Calculated properties

GGA-PBEsol run on La4Cu2O [I4/mmm] finished: density of states within about 0.2 eV of the Fermi level = 0.772 states/eV per atom, shear modulus (Hill average) = 22.13 GPa, Young's modulus (Hill average) = 59.78 GPa, elastic constant C11 = 109.8 GPa, elastic constant C12 = 34.92 GPa, elastic constant C13 = 52.10 GPa
MVS run on (010) Rb2Cu2ZrS4 surface [C2/m, #12], thickness t = 5.7 Å finished: electron affinity = 2.28 eV
mBEEF run on PtPd2Al [I4/mcm], (101) surface, 4.4 Å film finished: density of states within about 0.2 eV of the Fermi level = 0.821 states/eV per atom
HSE03 run on (11-20) Ru3RhPt2 surface [P3m1, #156], thickness t = 5.4 Å finished: density of states within about 0.2 eV of the Fermi level = 1.159 states/eV per atom